charge-compensated Ga-doped tetragonal Hf0.5Zr0.5O2 (P42/nmc) with Ga on 12.5% of cation sites and vacancies on 3.12% of O sites (in-plane cell vectors of the polar phase's (111) plane scaled by -2% biaxial strain, own orientation of lowest energy, one special quasi-random Hf14Zr14Ga4O62 cell) was studied in r²SCAN+rVV10 (remark: the tetragonal cell is distorted, and is tetragonal only on average), where its V per cation equals 32.68 Å³ and its (σxx + σyy)/2 with z along the plane normal, tensile positive equals -2.6 GPa.

Within r²SCAN+rVV10, polar orthorhombic (Pca21) ZrO2 with Sn on 18.8% of the cation sites (no applied stress, one quasirandom Zr26Sn6O64 supercell, single-domain homogeneous reversal, Pbcm-mediated, O crossing from one side of the cation planes to the other) is found to have a cell volume per cation at the saddle point of 32.97 Å³ and a calculated energy gap (at the transition state) of 3.91 eV.

Mg-doped polar orthorhombic HfO2 (Pca2₁) with Mg on 3.12% of cation sites and charge-compensating vacancies on 1.56% of O sites ((111) epitaxial film, 0% biaxial strain, alloy modeled by one Hf31MgO63 SQS, polarization reversal of 32 formula units along the lowest path found without constraints) was studied in r²SCAN+rVV10, where its cell volume per cation at the saddle point equals 33.80 Å³ and its calculated energy gap (at the transition state) equals 4.46 eV.

Within r²SCAN+rVV10, cerium-doped Hf0.5Zr0.5O2, monoclinic P21/c polymorph, 6.25% cation-site doping (in-plane cell vectors of the polar phase's (111) plane scaled by 0% biaxial strain, own orientation of lowest energy, one special quasi-random Hf15Zr15Ce2O64 cell) (remark: the monoclinic phase is strongly distorted) is found to have a V per cation of 35.60 Å³ and a (σxx + σyy)/2 with z along the plane normal, tensile positive of 2.6 GPa.